Calculations on KAl6O2N5 in P-4m2 with r²SCAN+rVV10 yield a formation energy of -1.9 eV per atom.
With HSE06, we obtain for KLiSn2O2F6 in Pnma a calculated least direct gap of 4.86 eV and a density of 3.98 g/cm³.
With r²SCAN+rVV10, we obtain for LiAlTeSe in Pna21 a volume of 26 Å³ per atom.
Calculations on an interstitial H atom in Ca3Ag2Ga9 in Immm with r2SCAN yield a binding energy of one added H atom of -0.44 eV, a volume that one added H atom takes up of 5.1 Å³ and a change of the cell's net moment with one H atom added of 0.00 μB.
Calculations on CuVMoTeO8 in P-1 with r2SCAN yield a shear modulus of 18 GPa and a Young's modulus of 45 GPa.
With r2SCAN, we obtain for BaGeAs2 in I-42d a net magnetic moment of 0.0 μB per atom.
With r2SCAN, we obtain for Th2MoO5 in I4/m a largest atomic moment of 0.64 μB, a magnetisation of 0.00 T and a lead of parallel spins over the best other order of -97 meV per magnetic atom.
With r²SCAN+rVV10, against HSE06's band edges, we obtain for interstitial H in AgW2S4I in P2/c a defect's donor level, below the conduction-band bottom of 1.18 eV, a defect's acceptor level, above the valence-band top of 0.60 eV, a defect's deepest level, from the nearer band edge of 0.60 eV and a formation energy of interstitial H⁺ at the valence-band top of 1.33 eV.